tetragonal RbCuF5 (P4/mmm) by r2SCAN -> electron band mass 0.81 m_e
orthorhombic NaTa3O8 (Ibam) by r2SCAN -> electron band mass 1.20 m_e
rhombohedral TlGdSeS (R3m) by r2SCAN+rVV10 -> electron band mass 1.50 m_e
monoclinic IrClF4 (P21) by r2SCAN+rVV10 -> electron band mass 22.00 m_e
triclinic Ba2BiIrO6 (P-1) by r2SCAN -> electron band mass 2.50 m_e
trigonal Cu2CoGaO4 (P-3m1) by r2SCAN+U -> electron band mass 1.60 m_e
tetragonal Mg2HfS4 (P4122) by r2SCAN -> electron band mass 0.74 m_e
monoclinic InGaSnO5 (P2/m) by r2SCAN -> electron band mass 0.26 m_e
Na2PbGeBr6 (R3) by r2SCAN+rVV10 -> electron band mass 0.79 m_e
monoclinic Mn5V4O12 (C2/c) by r2SCAN+U -> electron band mass 7.90 m_e
orthorhombic Ba2BiMnS5 (Cmc21) by r2SCAN+rVV10 -> electron band mass 1.60 m_e
orthorhombic Sr2La6Cu3TiO16 (Cmmm) by r2SCAN -> electron band mass 2.10 m_e
triclinic C11H12OS2 (P-1) by r2SCAN+rVV10 -> electron band mass 6.10 m_e
orthorhombic Ca5Ga2P6 (Pbam) by r2SCAN -> electron band mass 0.39 m_e
LiSnSbCl6 (P312) by r2SCAN+rVV10 -> electron band mass 0.76 m_e
orthorhombic TlAcFe2O6 (Imm2) by r2SCAN+U -> electron band mass 0.39 m_e
Pm6ZnSi2S14 (P3) by r2SCAN -> electron band mass 0.84 m_e
orthorhombic Mn2OCl2 (Fddd) by r2SCAN+U -> electron band mass 0.45 m_e
monoclinic ordered Y2Te0.5Se2.5 (C2/m) by r2SCAN+rVV10 -> electron band mass 0.37 m_e
Rb2Pb3Cl8 (C2/m) by r2SCAN+rVV10 -> electron band mass 0.67 m_e
tetragonal Ag2HgSiS4 (I-42m) by r2SCAN -> electron band mass 0.21 m_e
Na3FeSiO4(CO3) (P21/m) by r2SCAN+U -> electron band mass 23.00 m_e
Cd2SiS4 (I-42m) by r2SCAN+rVV10 -> electron band mass 0.27 m_e
Ba3CdTa2O9 (P-3m1) by r2SCAN -> electron band mass 1.30 m_e